Calculated properties

With DD-PBE0 on HSE06 geometries, we obtain for W substituting for Hf (W_Hf) in baddeleyite-type HfO2 (charge -1, spin 3/2, about C1 symmetry, nucleus: O with 2 Hf at 2.03 to 2.11 Å and 1 W at 2.11 Å, 2.11 Å from the atom with the most spin) a ¹⁷O Fermi contact term of 2.27 MHz, an anisotropic part b of the ¹⁷O hyperfine interaction (A∥ = a_iso + 2b) of 1.32 MHz, an e²qQ/h for ¹⁷O of -2.18 MHz and a N↑ − N↓ in the atom's Voronoi cell of 0.087 electrons. Calculations on interstitial C (C_i) in low quartz (SiO2) (charge -1, spin 1/2, about C1 symmetry, nucleus: O with 2 Si at 1.61 to 1.63 Å, 2.87 Å from the atom with the most spin, the lower in isotropic coupling's size of 2 such) with PBEsol on HSE06 geometries yield a ¹⁷O Fermi contact term of -3.72 MHz, an anisotropic part b of the ¹⁷O hyperfine interaction (A∥ = a_iso + 2b) of -1.67 MHz, an e²qQ/h for ¹⁷O of -4.96 MHz and a N↑ − N↓ in the atom's Voronoi cell of 0.013 electrons.